r²SCAN ΔSCF on HSE06 geometries predicts that a Zr atom (bonded to 6 O at 1.92 to 2.25 Å; 2.2 Å from the defect's centre; 4.7 Å into the amorphous Hf0.5Zr0.5O2 from the other interface) at an O vacancy (charge +2; 5.6 Å into the amorphous Hf0.5Zr0.5O2 from the interface) in a stack of amorphous Hf0.5Zr0.5O2 on amorphous SiO2 (remark: atoms' shifts narrowly missed their lab check; one small model of the interface; includes a wider rearrangement of the stack) has a XPS binding-energy shift of Zr 3d from the same atom's defect-free value of 0.49 eV.

RPBE//rev-vdW-DF2 gives the reaction Mo(PF3)6(g) + 2/3 O3(g) → Mo(s) + 2 POF3(g) + 4 PF3(g) (remark: this method missed its lab check, putting depositions too far uphill) a ΔE_elec of reaction of -4.29 eV, a reaction free energy ΔG(T = 200 °C, p_i = 1 bar for each gas) of -7.94 eV, a reaction free energy ΔG(T = 300 °C, p_i = 1 bar for each gas) of -8.64 eV and a reaction free energy ΔG(T = 400 °C, p_i = 1 bar for each gas) of -9.33 eV.

r²SCAN with a full core hole gives an O atom (neighbours Ga at 1.85 Å (which has 4 O), Ga at 1.95 Å (4 O), Ga at 1.97 Å (4 O); 2.09 Å from the defect) at an O vacancy (charge +2; the missing O was bonded to 2 Ga and 1 Zn; nearest metals Ga at 1.9 Å, Zn at 2.3 Å, Ga at 2.6 Å, Zn at 3.2 Å and Zn at 3.2 Å) in amorphous In-Ga-Zn-O (In:Ga:Zn = 1:2:1) (1 eV broadening, energy scale calibrated to ZnO's measured peak) (remark: such values missed their lab check; a learned potential made the glass) a photon energy at which the O K-edge absorption cross section first reaches 0.25 Mb of 531.99 eV, a normalized first moment of the O K-edge XAS spectrum over 528–548 eV of 538.63 eV, a position of the 1st of 3 absorption peaks at the O K edge of 534.3 eV, an absorption peak position E_peak at the O K edge (peak 2 of 3) of 537.4 eV and an energy position of peak 3 of 3 in the O K-edge absorption spectrum of 541.0 eV.

r²SCAN+rVV10 gives a single Au adatom on W(110) with both in-plane lattice constants reduced by 1.5% (remark: this method missed its lab check on metal adatoms) a ΔE_ads from the free atom (negative = exothermic) of -4.182 eV.

r2SCAN meta-GGA predicts that Ga(Zr)–V(O) in baddeleyite (ZrO2) (in its lowest form at each charge) (remark: not checked against measurements) has a min eig(P_ij), elastic dipole tensor, q = +1, E_F − E_VBM = 0 (positive for expansion) of -11.3 eV, a second-largest principal value of the elastic dipole tensor P_ij at q = +1 with the Fermi level at the valence band edge (positive sign for expansion) of -6.0 eV and a highest principal component of the elastic dipole tensor, P_max (charge state +1, Fermi level at the valence band maximum, positive for expansion of the host) of 0.6 eV.

HSE06-D3(BJ)//r²SCAN+rVV10 gives the reaction H(g) + SiH2Cl* → SiH2* + HCl(g) (abstraction by a radical) at a surface Si atom on otherwise hydrogen-covered 4H-SiC(0001) (a neighbouring Si bears H, 0.98 nm² cell) (remark: not checked against measurements) an adsorption energy of the reactant before it reacts (negative values mean binding) of 0.00 eV, a reaction energy ΔE, separated reactants → separated products of -0.14 eV, a pre-desorption reaction energy, from separated reactants to adsorbed products of -0.29 eV and a desorption energy of the volatile product of 0.15 eV.

r²SCAN+rVV10 gives the CoSi2/Al0.86B0.14N/CoSi2 stack in short circuit ((0001)-oriented wurtzite film, Si-terminated (111) electrodes) (8 cation planes thick, ordered alloy with zigzag chains of the rarer cation, fluorite-type CoSi2 strained to fit the film, abrupt single-domain model, planes counted from the interface that the polarization points away from) (remark: not checked against measurements; the electrode is strained by up to 7.1%; an electrode reconstructed) a mean QTAIM charge of the cations in cation plane 1 of 2.37 e, a mean QTAIM charge of the cations in cation plane 2 of 2.37 e, a mean QTAIM charge of the cations in cation plane 3 of 2.37 e, a mean QTAIM charge of the cations in cation plane 4 of 2.37 e, a mean QTAIM charge of the cations in cation plane 5 of 2.37 e and a mean QTAIM charge of the cations in cation plane 6 of 2.37 e.

ωB97M-V/SMD//B3LYP-D4 gives silicon nitride Si-N scission by HF2⁻ with NH4⁺ (aqueous, cluster model Si(NH2)(OH)2-NHSiH3) (3 further explicit waters, etchant at 1 mol/L, its parts already together, associative path) (remark: this method missed its lab check; the change with temperature is unreliable; probably overstates the barrier, as another protonated group would leave first; ωB97M-V's Si-N barriers are far below those from measured etch rates) a Gibbs energy of activation at 80 °C taken as the largest increase from the reactants or any preceding minimum of 53.2 kJ mol⁻¹ and a log10 of the Eyring rate constant per bond (s⁻¹) at 80 °C and 1 M preassociated etchant of 5.0.

HSE06 hybrid DFT gives Ga(Hf)–Y(Zr) in ordered Hf0.5Zr0.5O2 [Pc, #7] (polar orthorhombic phase, Hf and Zr in alternate (001) planes, charge -1, spin 1/2, about C1 symmetry, nucleus: O with 2 Hf at 2.03 to 2.23 Å and 1 Zr at 2.18 Å, 2.51 Å from the atom with the most spin) (remark: this charge is never the stable one) a principal component of A(¹⁷O) with the smallest absolute value of -2.26 MHz, an intermediate-magnitude principal value of the ¹⁷O hyperfine tensor of -2.67 MHz, a largest-magnitude principal value of the ¹⁷O hyperfine tensor of -59.1 MHz and a core correction A_1c to the ¹⁷O Fermi-contact hyperfine coupling of 16.0 MHz.

DFT-LDA gives one monolayer of Ge2SSe in the SnS structure type, oriented with Ge,S above and Ge,Se below (relaxed from a polar start) (remark: not checked against measurements) a Z_eff per metal atom over its polar displacement of 5.4 e.

DFT (PBEsol) predicts that a single W adatom on Al(111) under 1.5% of biaxial compression (remark: the same calculation in r2SCAN+rVV10 missed its lab check on metal adatoms; the adatom is metastable, as it's lower once it enters or rearranges the surface) has a ΔE_ads from the free atom (negative = exothermic) of -4.707 eV.

DD-PBE0 on HSE06 geometries predicts that P(Ga) in GaP (charge +1, spin 1/2, about C3v symmetry, nucleus: Ga with 4 P at 2.36 to 2.37 Å, 9.86 Å from the atom with the most spin, mean of 3 alike) has a Voronoi atomic spin population ρ of 0.004 electrons.